DFT results

| Formula | Space group | Case | Method | Computed band gap [eV] | experimental value |
|---|---|---|---|---|---|
| Sb2Se2Te | #160 | ultrathin sheet, 2 layers | HSE06@PBE | 0.6 | - |
| (010) Pb6SSe5 surface | #12 | 19.7 Å film | PBE | 0.4 | - |
| indium aluminum nitride InAlN2 | #31 | - | PBE | 1.0 | Al0.5In0.5N (alloy, wurtzite, P63mc): optical gap = 2.56 eV (film, sputtered on sapphire, degenerate n-type 10^20-10^21 cm-3, Burstein-Moss shifted) |
| SnGeSi6O16 | #12 | - | HSE06@PBE | 5.7 | - |